Calculated properties

amorphous InGaZnO4 (a-InGaZnO4), O atom (bonded to 2 In and 1 Zn; 3.34 Å from the defect) at an O vacancy holding two H (charge 0; as one H on metal and a hydroxyl; the missing O was bonded to 3 In; nearest metals In at 2.0 Å, In at 2.1 Å, In at 2.3 Å, Zn at 3.0 Å and Zn at 3.2 Å) by DFT-r2SCAN (remark: such values missed their lab check; a learned potential made the glass; it may ionize in a larger cell; includes a lasting rearrangement of the glass) → quadrupole coupling C_Q of ¹⁷O 3.33 MHz, field-gradient asymmetry η 0.36
a-InGaZnO (In:Ga:Zn = 10:1:1), O atom (neighbours Ga at 1.85 Å (which has 5 O), In at 2.13 Å (5 O), In at 2.20 Å (5 O), In at 2.21 Å (6 O); 2.43 Å from the defect) at interstitial H (charge -1; as H on metal; nearest metals In at 2.0 Å, In at 2.0 Å, In at 2.5 Å, In at 3.0 Å and Zn at 3.1 Å) by HSE06 on r²SCAN geometries (remark: such values missed their lab check; a learned potential made the glass; usually not the lowest form at this charge) → quadrupole coupling C_Q of ¹⁷O -2.20 MHz, field-gradient asymmetry η 0.61
a-InGaZnO (In:Ga:Zn = 4:2:3), O atom (bonded to 1 Ga and 3 Zn; 3.73 Å from the defect) at an O vacancy (charge +2; the missing O was bonded to 2 In, 1 Ga and 1 Zn; nearest metals Ga at 2.0 Å, In at 2.1 Å, In at 2.5 Å, Zn at 2.6 Å and Zn at 3.2 Å) by DFT-r2SCAN (remark: such values missed their lab check; a learned potential made the glass) → quadrupole coupling C_Q of ¹⁷O 3.48 MHz, field-gradient asymmetry η 0.77
a-InGaZnO (In:Ga:Zn = 1:3:2), O atom (of a hydroxyl; neighbours Ga at 1.95 Å (which has 3 O), In at 2.15 Å (6 O); H at 0.988 Å; 0.99 Å from the defect) at interstitial H (charge -1; as a hydroxyl; nearest metals Ga at 2.4 Å, In at 2.7 Å, In at 2.8 Å, Ga at 3.1 Å and Zn at 3.4 Å) by LAK on r²SCAN geometries (remark: such values missed their lab check; a learned potential made the glass; metals trap two of the electrons, and in HSE06 such forms are almost never as stable as charge +1) → quadrupole coupling C_Q of ¹⁷O 5.67 MHz, field-gradient asymmetry η 0.88